Simulation summary

HSE06 run on ordered Na0.25Li0.75S (space group C222) (remark: doubtful: it includes the strain energy of another functional's geometry) finished: energy of mixing from LiS and NaS in the I4/mmm structure = 22.35 meV/atom
optB86b-vdW run on MoPt2Si3 (space group Pmc21) finished: density of states within about 0.4 eV of the Fermi level = 0.215 states/eV per atom